Calculated properties

r2SCAN+rVV10 gives rhombohedral I12RhTb7 (#148) a distance to the next valence band of 0.00 eV.

r²SCAN predicts that tetragonal Al3Ca2Pt4Sn (#115) has a mean Bader basin volume (Ca) of 13.7 Å³, a mean Bader basin volume (Pt) of 31.3 Å³, a mean Bader basin volume (Al) of 7.4 Å³ and a mean Bader basin volume (Sn) of 20.2 Å³.

r²SCAN predicts that tetragonal Au4GeSn3Sr2 (#115) has a mean Bader charge (Sr) of 1.45 e, a mean Bader charge (Au) of -0.99 e, a mean Bader charge (Sn) of 0.33 e and a mean Bader charge (Ge) of 0.05 e.

r2SCAN+U predicts that tetragonal CrF6Hf (#139) (remark: Some of its fitted couplings may be false, so none of these values can be relied on) has a mean spins with what they induce (Cr) of 4 μB.